Computed values

r2SCAN meta-GGA gives V5B2Sb in I4/mcm a net spin moment of 0.00 μB/atom. r2SCAN meta-GGA predicts that LiYb2F5 in I41/a has a net spin moment of 0.00 μB/atom. r2SCAN meta-GGA gives FeCr3S6 in P-1 a net spin moment of 0.40 μB/atom. r2SCAN meta-GGA predicts that Zr3Bi in P63/mmc has a net spin moment of 0.00 μB/atom. r2SCAN+U predicts that YFeO3 in R3c has a net spin moment of 0.00 μB/atom. r2SCAN+rVV10 predicts that CsTmS2 in R-3m (remark: 4f moments left out) has a net spin moment of 0.00 μB/atom. r2SCAN meta-GGA gives ZrCuAl in Imma a net spin moment of 0.35 μB/atom. r2SCAN+U+rVV10 predicts that TiBO3 (titanium borate) in C2/c (remark: the magnetic order is undecided) has a net spin moment of 0.00 μB/atom. DFT (PBE) gives La4Co3O10 in I4/mmm a net spin moment of 0.00 μB/atom. DFT (PBE) gives K2AlIO6 in Fm-3m a net spin moment of 0.00 μB/atom. r2SCAN meta-GGA predicts that YAuO2 in R-3m has a net spin moment of 0.00 μB/atom. DFT (PBE) predicts that SiO2 (silica) in I222 has a net spin moment of 0.00 μB/atom. r2SCAN+U gives SrCoReO6 in P4/nmm a net spin moment of 0.00 μB/atom. DFT (PBEsol) predicts that Li5Mg24 in I-43m has a net spin moment of 0.00 μB/atom. r2SCAN+rVV10 predicts that CdZnSe2 in I-42d has a net spin moment of 0.00 μB/atom. r2SCAN meta-GGA gives Hf2AsTe in R3m a net spin moment of 0.00 μB/atom. r2SCAN+rVV10 predicts that NaOH in P21/c has a net spin moment of 0.00 μB/atom. r2SCAN meta-GGA predicts that CsAgAlF6 in C2/c has a net spin moment of 0.00 μB/atom. r2SCAN meta-GGA predicts that CrAsS in P21/c has a net spin moment of 1.00 μB/atom. HSE06 hybrid DFT gives Y2Mo2O7 in Fd-3m a net spin moment of 0.36 μB/atom. r2SCAN meta-GGA predicts that Ca2Ag3Zn14 in R-3m has a net spin moment of 0.00 μB/atom. r2SCAN+rVV10 gives Tl2Hg3Se4 in P2/c a net spin moment of 0.00 μB/atom. r2SCAN+U predicts that Tl2MnPdCl6 in P4/mbm has a net spin moment of 0.00 μB/atom. r2SCAN meta-GGA predicts that FeOs2O6 in P42/mnm has a net spin moment of 0.00 μB/atom.